DFT results

With r2SCAN, we obtain for Hg2Ag3CuSi2S8 (space group P1) a volume of 22 Å³/atom.